{"compound": "gallium substitutional impurity on the silicon site at the interface between SiO₂ and 4H-SiC(0001)", "system": "0.58 x 10^14 cm^-2", "method": "r2SCAN", "remark": "an idealized interface; this method failed its lab check", "dopant energy at the interface minus that in bulk 4H-SiC [eV]": -0.22}
{"compound": "In in place of Si at the interface of WSi2(110) on Si(111)", "system": "1.95×10¹⁴ per cm²", "method": "r2SCAN", "remark": "the contact is strongly strained; an idealized interface; this method failed its lab check", "E(impurity at interface) − E(impurity in bulk Si) [eV]": -0.99, "bulk-to-interface segregation energy ΔE_seg (WSi₂ bulk reference) [eV]": -2.46, "E(impurity in WSi₂) − E(impurity in Si) [eV]": 1.47}
{"compound": "hydrogen interstitial at the WSi₂(110)/Si(001) interface", "system": "0.56 x 10^14 cm^-2", "method": "r2SCAN", "remark": "an idealized interface; this method failed its lab check", "E(impurity at interface) − E(impurity in bulk Si) [eV]": -1.89, "bulk-to-interface segregation energy ΔE_seg (WSi₂ bulk reference) [eV]": -1.62, "ΔΦ_Bn (doped − undoped) [eV]": -0.01}
{"compound": "Se in place of Si at the interface of NiSi2(111) on Si(111), type A", "system": "1.95×10¹⁴ per cm²", "method": "r2SCAN", "remark": "a lone dopant may differ; an idealized interface; this method failed its lab check", "E(impurity at interface) − E(impurity in bulk Si) [eV]": -0.95, "bulk-to-interface segregation energy ΔE_seg (NiSi₂ bulk reference) [eV]": -1.21, "E(impurity in NiSi₂) − E(impurity in Si) [eV]": 0.25, "ΔΦ_Bn (doped − undoped) [eV]": -0.29}
{"compound": "Mg replacing Al or Ga at the interface of Al₀.₅Ga₀.₅As grown on GaAs(001)", "system": "0.78 x 10^14 cm^-2", "method": "r2SCAN", "bulk-to-interface segregation energy ΔE_seg (GaAs bulk reference) [eV]": 0.00, "bulk-to-interface segregation energy ΔE_seg (Al₀.₅Ga₀.₅As bulk reference) [eV]": -0.04}
{"compound": "S in place of As at the interface of Pd(001) on GaAs(001)", "system": "1.56×10¹⁴ per cm²", "method": "r2SCAN", "remark": "the reference site may not be converged; an idealized interface; this method failed its lab check on Si and Ge", "bulk-to-interface segregation energy ΔE_seg (GaAs bulk reference) [eV]": -1.14}
{"compound": "Sb in place of Si at the interface of IrSi(001) on Si(111)", "system": "0.65×10¹⁴ per cm²", "method": "r2SCAN", "remark": "the contact is strongly strained; the reference site may not be converged; an idealized interface; this method failed its lab check", "E(impurity at interface) − E(impurity in bulk Si) [eV]": -0.74, "bulk-to-interface segregation energy ΔE_seg (IrSi bulk reference) [eV]": -0.59}
{"compound": "NiGe(101)/Ge(111) junction with W replacing Ni at the interface", "system": "0.9 x 10^14 cm^-2", "method": "r2SCAN", "remark": "an idealized interface; this method failed its lab check", "bulk-to-interface segregation energy ΔE_seg (NiGe bulk reference) [eV]": -0.64, "ΔΦ_Bn (doped − undoped) [eV]": 0.02}